Q: What does PBE0-D3(BJ)/SMD//B3LYP-D4 give for Si-N bond scission by aqueous HF in Si(NH2)2F-NH2 (a model cluster for Si3N4) (plus 3 explicit H2O, etchant conc. 1 M, proceeding associatively) (remark: this method missed its lab check)?
A: The Gibbs energy of the reactant complex relative to the separated reactants (25 °C) is 8.0 kJ/mol, the Gibbs energy of the first transition state relative to the separated reactants (Si-F forms, 25 °C) is 21.0 kJ/mol, the Gibbs energy of the first intermediate relative to the separated reactants (adduct, 25 °C) is -46.2 kJ/mol, the Gibbs energy of the second intermediate relative to the separated reactants (adduct, 25 °C) is -47.1 kJ/mol, the Gibbs energy of the second transition state relative to the separated reactants (Si-N breaks, 25 °C) is -16.8 kJ/mol and the Gibbs energy of the product complex relative to the separated reactants (25 °C) is -118.7 kJ/mol.

Q: What does HSE06 ΔSCF on r2SCAN geometries give for an In atom (with a share of the trapped electrons; neighbours O at 2.11, 2.20, 2.24 and 2.31 Å; nearest metal In at 2.71 Å; 4.65 Å from the defect) at an O vacancy holding one H (charge -1; as H on metal; the missing O was bonded to 2 In and 2 Ga; nearest metals Ga at 2.0 Å, In at 2.2 Å, In at 2.4 Å, Ga at 2.5 Å and Ga at 3.3 Å) in In-Ga-O in the amorphous phase (In:Ga at. ratio 3:1) (remark: not checked against measurements; a learned potential made the glass; it may ionize in a larger cell; metals trap two of the electrons, and in HSE06 such forms are almost never as stable as charge +1; includes a lasting rearrangement of the glass; without the cell's charged background, about 0.2 eV higher per unit of positive charge)?
A: The core-level In 3d binding-energy shift (relative to its element's mean in the defect-free film) is -0.89 eV.

Q: What does B3LYP-D4/C-PCM with 12 explicit outer waters give for [CrF(H2O)5]²⁺ in aqueous solution (octahedral coordination, spin quartet)?
A: The mean bond length from Cr to F is 1.871 Å, the mean bond length from Cr to water is 2.014 Å, the number of hydrogen bonds donated to the outer waters is 10 and the number of hydrogen bonds accepted from the outer waters is 3.

Q: What does transition-state theory on r2SCAN+rVV10 (no better than guessing on published processes) give for the initial uptake of tricarbonyl(1,3-cyclohexadiene)ruthenium after the inhibitor butylphosphonic acid (100 Pa; a full layer wherever it stays) on clean TiN(100) vs. a-SiO2 with 4.1 OH/nm² (p_precursor = 10 Pa) (remark: this method missed its lab check on sticking probabilities; first steps on ideal surfaces, not a film's selectivity; one patch of a glass that a learned potential made; the slab has a lower form; this approach missed its lab check on selectivity; uptake on SiO2 is rough; uptake on TiN(100) may be too low)?
A: The log10 of the uptake rate on TiN(100) over that on SiO2 (150 °C) is -80.5, the log10 of the uptake rate on TiN(100) over that on SiO2 (250 °C) is -65.6 and the log10 of the uptake rate on TiN(100) over that on SiO2 (350 °C) is -55.5.

Task: estimate the ωB97M-V//ωB97X-D3(BJ) result for the gas-phase dissociative electron attachment e⁻ + MgCpH → MgCp + H⁻ (remark: not checked against measurements).
Answer: thermochemical threshold energy at 0 K 2.39 eV

Q: What does RPBE give for the Σ3 (110)/(114)[1-10] asymmetric tilt grain boundary in fcc Au (remark: the same calculation in r2SCAN missed its lab check; sensitive to the k-points)?
A: The grain boundary energy is 0.158 J/m².

Task: estimate the DFT (r2SCAN) result for a Ga atom (neighbours O at 1.84, 1.84 and 1.88 Å; H at 1.55 Å; nearest metal Zn at 3.01 Å; 1.55 Å from the defect) at an O vacancy holding one H (charge -1; as H on metal; the missing O was bonded to 2 Ga and 2 Zn; nearest metals Ga at 1.4 Å, Ga at 1.7 Å, Ga at 2.1 Å, Ga at 3.0 Å and Ga at 3.6 Å) in Ga-Zn-O in the amorphous phase (Ga:Zn at. ratio 5:1) (remark: not checked against measurements; a learned potential made the glass; metals trap two of the electrons, and in HSE06 such forms are almost never as stable as charge +1; without the cell's charged background, about 0.2 eV higher per unit of positive charge; with the core hole its sign may differ).
Answer: initial-state Ga 1s binding-energy shift (relative to its element's mean in the defect-free film) -0.12 eV and initial-state Ga 1s binding-energy shift (relative to the same atom without the defect) -0.31 eV

Q: What does dielectric-dependent range-separated hybrid r2SCAN give for Sn-for-B substitution in a suspended h-BN monolayer (remark: the conduction band edge is a weakly bound state; such values missed their lab check)?
A: The transition level below conduction band (+1/0) is 7.00 eV and the transition level below conduction band (0/-1) is 3.93 eV.

Task: estimate the rev-vdW-DF2//r2SCAN+rVV10 result for the reaction O-H* + HfCp(OMe)3 → O-Hf(C5H5)(OMe)2* + MeOH (HfCp(OMe)3 = (cyclopentadienyl)trimethoxohafnium) on model native oxide of Mo: a-MoO3, 4.1 OH nm⁻² (1.46 nm² of surface per supercell) (remark: r2SCAN+rVV10 missed its lab check on barriers; from a constrained structure, not a true saddle; one patch of a glass that a learned potential made).
Answer: transition-state energy (relative to the separated reactants) -0.84 eV

Task: estimate the DFT (r2SCAN) result for an O atom (bonded to 2 Ga and 2 Zn; 3.36 Å from the defect) at an O vacancy (charge +2; the missing O was bonded to 2 Ga and 1 Zn; nearest metals Ga at 2.3 Å, Zn at 2.4 Å, Ga at 2.4 Å, Ga at 3.1 Å and In at 3.5 Å) in non-crystalline InGaZnO4 (remark: such values missed their lab check; a learned potential made the glass).
Answer: quadrupole coupling C_Q of ¹⁷O 3.36 MHz and field-gradient asymmetry η 0.41

Task: estimate the transition-state theory on rev-vdW-DF2//r2SCAN+rVV10 result for the reaction O-H* + Ti(OiPr)4 → O-Ti(OiPr)3* + iPrOH (first ligand exchange) on hydroxylated monoclinic HfO2(-111) with 2.3 terminal and 2.3 bridging OH/nm² (slab model with a 1.31 nm² lateral cell) (remark: r2SCAN+rVV10 missed its lab check on barriers).
Answer: log10 of the rate constant of crossing the barrier in s⁻¹ (from the adsorbed state, 100 °C) 4.5, log10 of the rate constant of crossing the barrier in s⁻¹ (from the adsorbed state, 200 °C) 6.2, log10 of the rate constant of crossing the barrier in s⁻¹ (from the adsorbed state, 300 °C) 7.4 and log10 of the rate constant of crossing the barrier in s⁻¹ (from the adsorbed state, 400 °C) 8.2

Q: What does PBEsol + Boltzmann transport with a constant mean free path give for L12 LuPt3 (space group Pm-3m, cubic) (DFT-r2SCAN optimised crystal structure) (remark: not checked against measurements)?
A: The transverse orbital magnetoresistance Δρ/ρ (averaged over three axes, with field times mean free path at 100 T nm) is 0.88 %, the transverse orbital magnetoresistance Δρ/ρ (averaged over three axes, with field times mean free path at 1000 T nm) is 27 %, the longitudinal orbital magnetoresistance Δρ/ρ (averaged over three axes, with field times mean free path at 100 T nm) is 0.60 % and the longitudinal orbital magnetoresistance Δρ/ρ (averaged over three axes, with field times mean free path at 1000 T nm) is 22 %.

Task: estimate the r2SCAN+rVV10 result for 25 cat.% Zr-doped tetragonal HfO2 (P42/nmc), dopants filling adjacent cation planes in turn normal to the polar-phase c axis (Hf24Zr8O64 supercell, zero stress).
Answer: mean Born effective charge of Zr 5.36 e, mean Born effective charge of Hf 5.30 e and mean Born effective charge of O -2.66 e

Task: estimate the rev-vdW-DF2 result for OH/Mo(111).
Answer: net Bader charge on the adsorbate -0.63 e, work function change on adsorption (one adsorbate per 1.2 nm²) -0.14 eV and highest harmonic wavenumber of the adsorbate 3618 cm-1

Q: What does HSE06 on r2SCAN+rVV10 geometries give for 2H-MoSe2 (P63/mmc) with 6.25% of the Se atoms replaced by As (2.0×10²¹ cm⁻³) (layered crystal in bulk form, neutral dopant superlattice, r2SCAN+rVV10 cell parameters of the undoped host, SOC excluded) (remark: not checked against measurements)?
A: The band velocity relative to the undoped band's (corrected for the array's band folding, at the Fermi surface) is 1, the spectral weight kept by the unfolded band (at the Fermi surface) is 83 %, the share of the band on As (at the Fermi surface) is 3.1 % and the share of the band on the replaced atom before doping (at the Fermi surface) is 1.7 %.

Task: estimate the CCSD(T)//ωB97X-D3(BJ) result for the reaction CrF3(g) + e⁻ → CrF2⁻(g) + F(g) (remark: not checked against measurements).
Answer: thermochemical threshold energy at 0 K 3.12 eV

Q: What does rev-vdW-DF2 give for the reaction MoCl5(g) + 13/2 Si2Cl6(g) → MoSi2(s) + 11 SiCl4(g) (remark: this method missed its lab check, putting depositions too far uphill)?
A: The electronic reaction energy is -5.01 eV, the reaction free energy with each gas at 1 bar (200 °C) is -6.71 eV, the reaction free energy with each gas at 1 bar (300 °C) is -7.01 eV and the reaction free energy with each gas at 1 bar (400 °C) is -7.30 eV.

Task: estimate the r2SCAN+rVV10 result for the band of the Al-O stretch of OH bonded to two Al (mixed with the motion of the slab's own bonds; 3 modes per cell) at the reacting site after the step O-H* + HfCl4 → O-HfCl3* + HCl on hydroxylated α-Al2O3(0001), with 15.3 bridging OH per nm² (1.4 nm² cell) (remark: the product may have lower forms).
Answer: mean length of the stretching bonds 1.800 Å and Cartesian force constant between the bond's two atoms (along the bond) 12.0 eV/Å²

Task: estimate the DFT (r2SCAN) result for a hydrogen interstitial in 2H-tungsten(IV) sulfide (space group P63/mmc, hexagonal) (2H polytype, at the measured lattice, charge 0, Cs symmetry, local vibrational mode: the 3rd highest of 4, a bend or wag of H across its bond to S).
Answer: harmonic wavenumber 570 cm-1

Q: What does rev-vdW-DF2 give for W(110) slab with a CO adsorbate layer (slab area 1.14 × 10⁻¹⁴ cm² per cell) (remark: at best metastable in rev-vdW-DF2; a forced packing, past saturation)?
A: The work function (18.4 per nm²) is 6.98 eV and the mean Bader charge per adsorbate (18.4 per nm²) is -0.37 e.

Q: What does DFT (r2SCAN) give for AlN (wurtzite), Sr content 12.5% and Si content 12.5% of cation sites (zero stress, one Al36Sr6Si6N48 special quasirandom structure (SQS), single-domain) (remark: not checked against measurements)?
A: The piezoelectric constant e33 is 1.00 C/m², the piezoelectric constant e31 is -0.39 C/m², the piezoelectric constant e15 is -0.34 C/m² and the piezoelectric constant e31,f of a clamped film is -0.70 C/m².

Task: estimate the r2SCAN ΔSCF result for an In atom (with a share of the trapped electrons; neighbours O at 2.11, 2.17, 2.17, 2.37 and 2.41 Å; nearest metal In at 2.70 Å; 3.04 Å from the defect) at interstitial H (charge -1; as a hydroxyl; nearest metals In at 2.6 Å, In at 2.7 Å, Ga at 2.8 Å, In at 2.8 Å and In at 3.0 Å) in amorphous In-Ga oxide (In:Ga = 1:1) (remark: not checked against measurements; a learned potential made the glass; the structure isn't a minimum in HSE06; metals trap two of the electrons, and in HSE06 such forms are almost never as stable as charge +1; includes a lasting rearrangement of the glass; without the cell's charged background, about 0.2 eV higher per unit of positive charge).
Answer: core-level In 3d binding-energy shift (relative to its element's mean in the defect-free film) -0.64 eV

Q: What does optB88-vdW//rev-vdW-DF2 give for the reaction Ir(C2H4)2(acac)* → Ir(CH3C(O)CC(CH3)O)(C2H4)2* + H* on Ir(111) (acac: acetylacetonate) (remark: this method puts whole depositions too far uphill)?
A: The reaction energy (each species adsorbed separately) is -0.33 eV.

Q: What does ωB97X-D3(BJ) give for gaseous SiH3(dmae) (name: (2-dimethylaminoethoxy)silane)?
A: The largest H-Si-N angle is 177 degrees, the smallest H-Si-O angle is 100 degrees, the largest H-Si-O angle is 116 degrees and the N-Si-O angle is 77 degrees.